{"compound": "second transition state in the aqueous cleavage of the Si-Si bond of SiF3-Si(GeH3)3 (a cluster model of SiGe) by OH⁻", "system": "3 further explicit waters, etchant at 1 mol/L, associative path; at this point: Si-O forms", "method": "B3LYP-D4/C-PCM", "Si-Si distance (bond to the leaving group) [Å]": 2.389, "magnitude of the imaginary frequency [cm-1]": 67, "Si-O distance (forming bond) [Å]": 2.296, "angle between the forming bond and the bond to the leaving group [degrees]": 81}
{"compound": "amorphous SiO2 carrying 2.1 O-bound trimethylsilyl groups and 2.1 OH on each square nanometer", "system": "etch step (*O)3Si(OSi(CH3)3) + H2O(g) → (*O)3Si(OH) + Si(CH3)3(OH)(g) (H2O replacing OSi(CH3)3), reacting Si initially has O nearest neighbors at 1.59, 1.61, 1.65 and 1.65 Å and loses its bond to the one at 1.59 Å, 1.45 nm² cell", "method": "HSE06-D3(BJ)//r²SCAN+rVV10", "remark": "r2SCAN+rVV10 missed its lab check on barriers; one patch of a glass that a learned potential made; one site of one small amorphous model", "activation barrier (from the adsorbed state) [eV]": 1.27, "transition-state energy (relative to the separated reactants) [eV]": 0.96, "reverse barrier (from the adsorbed products) [eV]": 1.16, "overall barrier (largest rise from any state to a later one, desorption included) [eV]": 1.27}
{"compound": "ordered Hf0.5Zr0.5O2", "space_group": "Pc", "system": "Ti-on-Hf substitution neighboring a N-on-O substitution (TiHf–NO), atomically ordered alloy, global-minimum geometry for each charge state q", "method": "HSE06 hybrid DFT", "remark": "not checked against measurements", "change in formation energy at a hydrostatic volume change of -1.5% (charge +1, Fermi level at the valence band top) [meV]": -29, "change in formation energy at a hydrostatic volume change of +1.5% (charge +1, Fermi level at the valence band top) [meV]": 11, "change in formation energy at -2% biaxial strain in the (001) plane (charge +1, Fermi level at the valence band top) [meV]": -156, "change in formation energy at +2% biaxial strain in the (001) plane (charge +1, Fermi level at the valence band top) [meV]": 42, "change in formation energy at -1% strain under uniaxial stress along [100] (charge +1, Fermi level at the valence band top) [meV]": -48, "change in formation energy at +1% strain under uniaxial stress along [100] (charge +1, Fermi level at the valence band top) [meV]": 38}
{"compound": "AlN(10-10), with one F on each top Al and one H on each top N", "system": "reacted SiH2Cl2 (split into ClFH2Si (with F from the slab, with no bond to the surface) and Cl (on Al)), at a coverage of 1.08/nm²", "method": "r²SCAN on r²SCAN+rVV10 geometries", "remark": "other products may be lower", "shift of the vacuum level by the adsorbate (relative to the adsorbate-free surface) [eV]": -0.69}